First-principles data

- methylated amorphous SiO2 (a model of SiOCH), with 2.8 Si-CH3 and 1.4 OH per nm², reaction MeSO3H → O3SMe* + H* (by O-H scission, opening one of the surface's Si-O bonds; MeSO3H = methanesulfonic acid), 1.45 nm² cell, gas at 10 Pa: transition-state theory on r²SCAN+rVV10 (remark: this method missed its lab check on sticking probabilities; one patch of a glass that a learned potential made; the slab may have a lower form; with estimated vibrations) log10 of the prefactor of the reaction from the adsorbed state in s⁻¹ (250 °C) 12.3, log10 of the rate constant of the reaction from the adsorbed state in s⁻¹ (250 °C) -2.0
- clean Cu(111), reaction [C4H9S]* + Hf(NO3)4 → NO3* + [C4H9S]Hf(NO3)3 at a full inhibitor layer of butanethiol (bound by BuSH → C4H9S* + ½ H2; 6.1 per nm²), less one molecule per cell,, 1.48 nm² cell, gas at 10 Pa: transition-state theory on r²SCAN+rVV10 (remark: not checked against measurements; from a constrained structure, not a true saddle; the adsorbed precursor is ionized, so this holds only at about one per cell; the products lie above the transition state; with estimated vibrations) log10 of the prefactor of the reaction from the adsorbed state in s⁻¹ (250 °C) 13.0, log10 of the rate constant of the reaction from the adsorbed state in s⁻¹ (250 °C) -4.5
- non-crystalline Si$_{3}$N$_{4}$ with 4.3 surface NH$_{2}$ and 4.3 surface NH per square nanometer, reaction [C6H4N3]* + Hf(NMe2)4 → NMe2* + [C6H4N3]Hf(NMe2)3 (Hf(NMe2)4 = tetrakis(dimethylamido)hafnium) at a full inhibitor layer of benzotriazole (bound by benzotriazole + NH2* → C6H4N3* + NH3; 3.4 per nm²), less one molecule per cell,, 1.16 nm² cell, gas at 10 Pa: transition-state theory on r²SCAN+rVV10 (remark: not checked against measurements; from a constrained structure, not a true saddle; its edge-sharing tetrahedra may be unusually reactive; one patch of a glass that a learned potential made; the slab has a lower form; the top may be a constrained point on the way into the layer; with estimated vibrations) log10 of the prefactor of the reaction from the adsorbed state in s⁻¹ (250 °C) 8.5, log10 of the rate constant of the reaction from the adsorbed state in s⁻¹ (250 °C) -8.6
- clean Ru(0001), reaction Hf(OtBu)4 → C16H35HfO4* + H* (by C-H scission; Hf(OtBu)4 = tetrakis(tert-butoxo)hafnium) at a full inhibitor layer of butylphosphonic acid (bound by BuPO3H2 → PC4H10O3* + ½ H2; 5.7 per nm²), 1.57 nm² cell, gas at 10 Pa: transition-state theory on r²SCAN+rVV10 (remark: not checked against measurements; a surface atom is drawn up, over an unknown barrier; from a constrained structure, not a true saddle; its electronic state is in doubt; the reference layer relaxed to a lower form; with estimated vibrations) log10 of the prefactor of the reaction from the adsorbed state in s⁻¹ (250 °C) 11.4, log10 of the rate constant of the reaction from the adsorbed state in s⁻¹ (250 °C) -73.0
- bare TiN(100) slab, reaction C6H6 → C6H5* + H* (by C-H scission, with the H going to the surface's N), 1.16 nm² cell, gas at 10 Pa: transition-state theory on r²SCAN+rVV10 (remark: this method missed its lab check on sticking probabilities; its electronic state is in doubt; with estimated vibrations) log10 of the prefactor of the reaction from the adsorbed state in s⁻¹ (250 °C) 13.0, log10 of the rate constant of the reaction from the adsorbed state in s⁻¹ (250 °C) -0.5
- a-Ta$_{2}$O$_{5}$ (4.7 OH/nm²), reaction HfCp2Me2 → Hf(C5H5)2Me* + Me* (HfCp2Me2 = bis(cyclopentadienyl)dimethylhafnium), 1.27 nm² cell, gas at 10 Pa: transition-state theory on r²SCAN+rVV10 (remark: this method missed its lab check on sticking probabilities; one patch of a glass that a learned potential made; the slab has a lower form; with estimated vibrations) log10 of the prefactor of the reaction from the adsorbed state in s⁻¹ (250 °C) 12.5, log10 of the rate constant of the reaction from the adsorbed state in s⁻¹ (250 °C) 5.4
- amorphous Al2O3 with 7.2 OH per nm², reaction MoCp2H2 → MoH(C5H5)2* + H* (MoCp2H2 = bis(cyclopentadienyl)dihydridomolybdenum), 1.11 nm² cell, gas at 10 Pa: transition-state theory on r²SCAN+rVV10 (remark: this method missed its lab check on sticking probabilities; one patch of a glass that a learned potential made; the slab has a lower form; with estimated vibrations) log10 of the prefactor of the reaction from the adsorbed state in s⁻¹ (250 °C) 12.6, log10 of the rate constant of the reaction from the adsorbed state in s⁻¹ (250 °C) -6.3
- bare W(110), reaction [C5H7O2]* + Ta(NMe2)5 → NMe2* + [C5H7O2]Ta(NMe2)4* (Ta(NMe2)5 = pentakis(dimethylamido)tantalum) at a full inhibitor layer of acetylacetone (enol) (bound by Hacac → C5H7O2* + ½ H2; 2.7 per nm²), 1.48 nm² cell, gas at 10 Pa: transition-state theory on r²SCAN+rVV10 (remark: not checked against measurements; from a constrained structure, not a true saddle; with estimated vibrations) log10 of the prefactor of the reaction from the adsorbed state in s⁻¹ (250 °C) 9.6, log10 of the rate constant of the reaction from the adsorbed state in s⁻¹ (250 °C) -42.8
- amorphous HfO2 with 6.7 OH per nm², reaction O-H* + HfCp(NMe2)3 → O-Hf(C5H5)(NMe2)2* + HNMe2 (HfCp(NMe2)3 = (cyclopentadienyl)tris(dimethylamido)hafnium) at a full inhibitor layer of isopropanol (bound by iPrOH + OH* → C3H7O* + H2O; 5.0 per nm²), 1.19 nm² cell, gas at 10 Pa: transition-state theory on r²SCAN+rVV10 (remark: not checked against measurements; a surface atom is drawn up, over an unknown barrier; from a constrained structure, not a true saddle; one patch of a glass that a learned potential made; with estimated vibrations) log10 of the prefactor of the reaction from the adsorbed state in s⁻¹ (250 °C) 8.1, log10 of the rate constant of the reaction from the adsorbed state in s⁻¹ (250 °C) -53.7
- amorphous MoO$_{3}$ with 4.1 × 10¹⁴ OH/cm² (model of Mo native oxide), reaction O-[C6H11]* + MoCl5 → O-MoCl4* + [C6H11]Cl at a full inhibitor layer of 3-hexyne (bound by hexyne + H* → C6H11*; 2.7 per nm²), less one molecule per cell,, 1.46 nm² cell, gas at 10 Pa: transition-state theory on r²SCAN+rVV10 (remark: not checked against measurements; from a constrained structure, not a true saddle; one patch of a glass that a learned potential made; with estimated vibrations) log10 of the prefactor of the reaction from the adsorbed state in s⁻¹ (400 °C) 13.2, log10 of the rate constant of the reaction from the adsorbed state in s⁻¹ (400 °C) -2.9
- bare Mo(110), reaction [C5H7O2]* + Hf(NMe2)4 → NMe2* + [C5H7O2]Hf(NMe2)3* (Hf(NMe2)4 = tetrakis(dimethylamido)hafnium) at a full inhibitor layer of acetylacetone (enol) (bound by Hacac → C5H7O2* + ½ H2; 3.3 per nm²), less one molecule per cell,, 1.54 nm² cell, gas at 10 Pa: transition-state theory on r²SCAN+rVV10 (remark: not checked against measurements; the reference layer relaxed to a lower form; with estimated vibrations) log10 of the prefactor of the reaction from the adsorbed state in s⁻¹ (250 °C) 9.1, log10 of the rate constant of the reaction from the adsorbed state in s⁻¹ (250 °C) 0.9
- H-terminated Si(100)-(2×1), one H per surface dimer atom, reaction Hacac → acac* + H* (by O-H scission, opening one of the surface's Si-Si bonds; Hacac = acetylacetone (enol)), 1.18 nm² cell, gas at 10 Pa: transition-state theory on r²SCAN+rVV10 (remark: this method missed its lab check on sticking probabilities; the saddle may be that of another motion; with estimated vibrations) log10 of the prefactor of the reaction from the adsorbed state in s⁻¹ (250 °C) 12.2, log10 of the rate constant of the reaction from the adsorbed state in s⁻¹ (250 °C) -0.5
- amorphous TiO2 with 4.1 OH per nm², carrying the product of Ru(dmbd)(CO)3 → Ru(dmbd)(CO)2* + CO, reaction Ru(dmbd)(CO)2* + H2 → RuH(CO)2(dmbd·H)* (and then RuC8H12O2 leaves to the gas), 1.46 nm² cell, gas at 10 Pa: transition-state theory on r²SCAN+rVV10 (remark: not checked against measurements; a lower path may exist; one patch of a glass that a learned potential made; the saddle may be that of another motion) log10 of the prefactor of the reaction from the adsorbed state in s⁻¹ (250 °C) 14.2, log10 of the rate constant of the reaction from the adsorbed state in s⁻¹ (250 °C) 5.0
- hydroxylated m-ZrO$_{2}$($\bar{1}$11), bridging OH coverage 4.5 nm⁻², reaction C4H12NSi* + H2O → C4H13NOSi + H* at a full inhibitor layer of bis(dimethylamino)dimethylsilane (bound by SiMe2(NMe2)2 + H* → SiC4H12N* + C2H7N; 2.3 per nm²), 1.33 nm² cell, gas at 10 Pa: transition-state theory on r²SCAN+rVV10 (remark: this method missed its lab check on layers' densities and losses; a higher saddle may lie on the way; with estimated vibrations) log10 of the prefactor of the reaction from the adsorbed state in s⁻¹ (250 °C) 12.3, log10 of the rate constant of the reaction from the adsorbed state in s⁻¹ (250 °C) -1.3
- clean Pt(111), reaction Hf(NMe2)4 → C8H23HfN4* + H* (by C-H scission; Hf(NMe2)4 = tetrakis(dimethylamido)hafnium) at a full inhibitor layer of aniline (bound by aniline → aniline*; 1.8 per nm²), 1.67 nm² cell, gas at 10 Pa: transition-state theory on r²SCAN+rVV10 (remark: not checked against measurements; with estimated vibrations) log10 of the prefactor of the reaction from the adsorbed state in s⁻¹ (250 °C) 13.1, log10 of the rate constant of the reaction from the adsorbed state in s⁻¹ (250 °C) 3.6
- amorphous Si2N2O with 1.7 NH2, 3.4 OH and 3.4 NH per nm², reaction N-H* + Si2H6 → N-SiH2(SiH3)* + H2, 1.18 nm² cell, gas at 10 Pa: transition-state theory on r²SCAN+rVV10 (remark: this method missed its lab check on sticking probabilities; its edge-sharing tetrahedra may be unusually reactive; one patch of a glass that a learned potential made; the slab has a lower form; with estimated vibrations) log10 of the prefactor of the reaction from the adsorbed state in s⁻¹ (250 °C) 10.9, log10 of the rate constant of the reaction from the adsorbed state in s⁻¹ (250 °C) -3.4
- (0001) surface of wurtzite CoO bearing 5.7 bridging OH groups per square nanometre, representing cobalt native oxide, reaction O-H* + Ru(EtCp)2 → O-Ru(EtCp)* + EtCpH (Ru(EtCp)2 = bis(ethylcyclopentadienyl)ruthenium) at a full inhibitor layer of aniline (bound by aniline + OH* → C6H6N* + H2O; 3.6 per nm²), less one molecule per cell,, 1.40 nm² cell, gas at 10 Pa: transition-state theory on r²SCAN+rVV10 (remark: not checked against measurements; the reference layer relaxed to a lower form; with estimated vibrations) log10 of the prefactor of the reaction from the adsorbed state in s⁻¹ (250 °C) 13.3, log10 of the rate constant of the reaction from the adsorbed state in s⁻¹ (250 °C) -17.6
- clean Ir(111), reaction SiMe3(NMe2) → SiMe3* + NMe2* (SiMe3(NMe2) = (dimethylamino)trimethylsilane), 1.02 nm² cell, gas at 10 Pa: transition-state theory on r²SCAN+rVV10 (remark: this method missed its lab check on sticking probabilities; a structure isn't fully relaxed; with estimated vibrations) log10 of the prefactor of the reaction from the adsorbed state in s⁻¹ (250 °C) 11.6, log10 of the rate constant of the reaction from the adsorbed state in s⁻¹ (250 °C) 1.7
- bare TiC(100), reaction MoO2Cl2 → MoOCl2* + O*, 1.21 nm² cell, gas at 10 Pa: transition-state theory on r²SCAN+rVV10 (remark: this method missed its lab check on sticking probabilities; a higher saddle may lie on the way; with estimated vibrations) log10 of the prefactor of the reaction from the adsorbed state in s⁻¹ (250 °C) 13.8, log10 of the rate constant of the reaction from the adsorbed state in s⁻¹ (250 °C) -4.1